DFT results

formula & symmetry & system & method & remark & result \\
\hline
reconstructed F-terminated a-Al2O3 surface & - & recoil ejection of AlF2 from the surface, kick along the outward normal to the entire AlF2 group with the ligands it shares with neighbours, 4 Al–O and 2 F–Al surface bonds, Al 2.99 Å beneath the top atom, cell area 1.11 nm², 0 K & r²SCAN molecular dynamics & not checked against measurements; a learned potential made the glass; the threshold for a recoil of one of its atoms alone could be quite different & minimum recoil energy for ejection 22.0 eV; recoil threshold energy normalised by the frozen-atom removal energy 1.68 \\
HfO2 (hafnium oxide) & Pca2_1 & Hf-site Sc neighboring Hf-site Mg, charge 0, spin 1/2, about C1 symmetry, nucleus: Hf with 7 O at 2.03 to 2.26 Å, 4.61 Å from the atom with the most spin & HSE06 & a lower, rearranged state exists; the electron may be partly the host's own & Voronoi spin population of the atom 0.002 electrons; l = 1 component of the spin population in the atom's PAW sphere 0.001 electrons \\
an O vacancy in amorphous In-Sn-Zn oxide (In:Sn:Zn = 1:1:1) & - & mean over sites & r2SCAN & a learned potential made the glass; not checked against measurements & minimum single-hop barrier for vacancy migration, q = +2 0.57 eV \\
4H-silicon carbide & P6_3mc & Si self-interstitial, 4H polytype, charge +1, spin 1/2, about C1 symmetry, nucleus: Si with 4 C at 1.82 to 2.02 Å and 1 Si at 2.36 Å, with the most spin & DD-PBE0 on HSE06 geometries & this charge is never the stable one; probably depends on the cell's size; sensitive to the k-mesh & Voronoi spin population of the atom 0.067 electrons \\
Si(100)-(2×1), with one H on each dimer atom & - & band of the C-C stretch of CH3 bonded to C (mixed with the rock of CH3 bonded to C; skeletal bend at C bonded to three C and N; the highest in wavenumber of 3 such; 4 modes per cell) at the reacting site after the step Si-H* + Mo(NtBu)2(NMe2)2 → Si-Mo(NtBu)2(NMe2)* + HNMe2, 1.2 nm² cell & PBEsol & the product may have lower forms & intensity-weighted mean harmonic frequency 1195 cm^-1 \\
hydroxylated α-cristobalite SiO2(101) (single silanols, 4.9 OH/nm²) & - & band of the O-H stretch of weakly hydrogen-bonded OH bonded to Si (the higher in wavenumber of 2 such; 2 modes per cell) at the reacting site before the step O-H* + Hf(MeCp)2Me(OMe) → O-Hf(MeCp)2Me* + MeOH, slab model with a cell area of 1.6 nm² & rev-vdW-DF2 & - & mean length of the bonds involved in the stretch 0.976 Å \\
amorphous indium gallium oxide with an atomic In:Ga ratio of 2:1 & - & O atom (bonded to 3 In and 1 Ga; 3.41 Å from the defect) at interstitial H (charge +1; as a hydroxyl; nearest metals Ga at 2.3 Å, In at 2.4 Å, Ga at 2.6 Å, In at 3.0 Å and In at 3.4 Å) & HSE06 on r²SCAN geometries & such values missed their lab check; a learned potential made the glass & ¹⁷O quadrupole coupling C_Q (eQV_zz/h) -3.77 MHz \\
wurtzite ZnO & P63mc & F on O's site next to N on O's site, charge +1, Cs symmetry, local vibrational mode: the only one & r2SCAN & its lab check passed, but had no case like this & harmonic wavenumber shift Δν for ¹⁵N-for-¹⁴N substitution at the defect's nitrogen atom -18.4 cm^-1 \\
amorphous gallium zinc oxide with an atomic Ga:Zn ratio of 1:1 & - & Ga atom (bonded to 4 O; 2.57 Å from the defect) at interstitial H (charge -1; as a hydroxyl; nearest metals Ga at 2.4 Å, Ga at 2.6 Å, Zn at 2.7 Å, Ga at 2.8 Å and Ga at 2.8 Å) & HSE06 on r²SCAN geometries & such values missed their lab check; a learned potential made the glass; metals trap two of the electrons & ⁷¹Ga C_Q 21.8 MHz \\
transition state 3 in the aqueous-phase Ta–O scission of the Ta2O5 model cluster TaO(OH)2-OTaO(OH)2 by H3PO4 & - & 1 further explicit water, etchant at 1 mol/L, a path on which the metal first binds the new group; at this point: Ta-O breaks & B3LYP-D4/C-PCM & - & interatomic distance r(Ta-O) for the bond to the departing group 3.177 Å; magnitude of the imaginary wavenumber 77 cm^-1 \\
amorphous InGaZnO4 of low density (5.53 g/cm³) & - & O atom (of a hydroxyl; neighbours In at 2.09 Å (which has 5 O), In at 2.18 Å (5 O); H at 0.968 Å; 0.97 Å from the defect) at interstitial H (charge +1; as a hydroxyl; nearest metals In at 2.5 Å, In at 2.6 Å, Ga at 2.9 Å, In at 3.2 Å and In at 3.5 Å), 1 eV broadening, energy scale calibrated to ZnO's measured peak & LAK with a full core hole on r²SCAN geometries & not checked against measurements; a learned potential made the glass & σ_peak (O K-edge absorption, 1st of 3 peaks) 1.22 Mb; cross section at the 2nd of 3 maxima in the O K-edge NEXAFS 0.75 Mb; peak absorption cross section σ_peak at the oxygen K edge (3rd peak out of 3) 0.57 Mb \\
bare Ge(100) slab with p(2×2) dimer buckling & - & surface Ge atom (bonded to 3 Ge, and to N of the adsorbate; 0.5 Å below the adsorbate-free surface's top heavy atom) beside the adsorbed product of the step NH3 → NH2* + H* (NH3 dissociates at a bond to H), adsorbed at a surface density of 0.78 × 10¹⁴ per cm² & r²SCAN+rVV10 & the product may have lower forms & minimum Ge–Ge bond length 2.45 Å; longest Ge-Ge bond distance 2.54 Å; r(Ge_surf–N_ads) 1.85 Å \\
MoSi2 & I4/mmm & cleavage through a sheet of interstitial C in the (001) plane, C11b structure, 2.44 C per nm² or 1 per 4 primitive cells of the plane, neutral cell, cut between atomic planes 1.33 Å apart, with Si outermost on both sides & r2SCAN & not checked against measurements & change in the work of rigid separation from the pure host value, per carbon atom -2.93 eV; critical cleavage stress σc for rigid separation 30.4 GPa; relative change in maximum cleavage stress compared with the pristine crystal -14.0 % \\
reaction MoH2Cp2* → MoH2(cyclo[CCHCHCHCH])(Cp)* + H* on Mo(321) precovered with 10.8 O per nm² & - & periodic surface cell of 1.67 square nanometres & harmonic transition-state theory on optB88-vdW//rev-vdW-DF2 & the same calculation in rev-vdW-DF2 missed its lab check on clean surfaces' barriers; an adsorbate's ring lies on the surface, and has nearly left its metal; an adsorbed state may be short-lived; it may split as it lands; the barrier may be too low, as DFT didn't follow the whole path; the path may rise further; only an estimate, as no saddle converged; may be too fast, as any rise to the separated fragments isn't counted & decadic logarithm of the forward rate coefficient in s⁻¹ at 200 °C 9.2; decadic logarithm of the forward rate coefficient in s⁻¹ at 300 °C 9.8; decadic logarithm of the forward rate coefficient in s⁻¹ at 400 °C 10.2 \\
bare β-Si3N4(0001) & - & C atom (in CH3; bonded to 3 H, and to Si of the surface) of the adsorbed product of the step AlMe2(OiPr) → AlMe(OiPr)* + Me*, coverage 0.67 per nm² & r²SCAN+rVV10 & the surface is metastable, as it has a lower form; the product may have lower forms & bond length d(C-H) 1.09 Å; distance from adsorbate C to the bonded surface Si atom 1.84 Å; z − z(top heavy atom of the adsorbate-free surface) 1.5 Å \\
the aqueous cleavage of the Ge-Ge bond of Ge(GeH3)2(OH)-GeH3 (a cluster model of germanium) by water (helped by NH3) & - & 3 further explicit waters, etchant at 1 mol/L, associative path & ωB97M-V/SMD//B3LYP-D4 & this method missed its lab check; ωB97M-V's barriers for Ge and SiGe are far above those from measured etch rates & Δ‡G at 25 °C (greatest increase from the reactants or any preceding local minimum) 118.0 kJ mol⁻¹; base-10 logarithm of the per-bond Eyring rate in s⁻¹ at 25 °C and an etchant concentration of 1 mol L⁻¹ -7.9; dilute-limit log k at 25 °C (k = second-order Eyring rate constant per bond in M⁻¹ s⁻¹) -7.9 \\